DFT results

With r2SCAN, we obtain for an ordered PbS0.6Se0.2Te0.2(100) slab in Imm2 (slab thickness = 6.4 Å) a theoretical band gap of 0.00 eV.
Calculations on the (111) surface of Tl2PtCl6 in Fm-3m (5.6 Å film) with HSE06 yield an electron affinity of 4.36 eV.
Calculations on the neutral V(N) defect (next to 1 Ta and 5 Zr) in N2TaZr3 in Cmcm (24-site supercell) with vdW-DF3-opt2 yield a density of states within about 0.4 eV of the Fermi level of 0.549 states/eV per atom.
With PBEsol+D3(BJ), we obtain for the Si(Al) defect (site 2 of 5) in Al5Ga3N7P in P3m1 (1 in every 15 substituted) (remark: doubtful: it includes the strain energy of another functional's geometry) a substitution energy of 2.12 eV.
With LDA, we obtain for H4Hg2N2BrCl in Pmm2 a volume of 14.5 Å³ per atom.
Calculations on Al3HfScZr in Imm2 with r2SCAN yield a density of 5.761 g/cm³, a mean distance to the nearest neighbour of 2.966 Å, a lattice constant a of 4.272 Å, a lattice constant b of 8.334 Å, a lattice constant c of 12.81 Å and a mean distance from Zr to its 12 nearest neighbours of 2.994 Å.
With HSE06, we obtain for a Hg2O3Zn(100) slab in Cmc2_1 (slab thickness = 15.8 Å) a theoretical band gap of 0.91 eV.
Calculations on a neutral Zn vacancy in MgZnTe2 in Pnma (32-atom cell) with PBEsol (remark: doubtful) yield a net spin moment of the cell of 0.426 μB and a largest spin moment on one atom of 0.178 μB.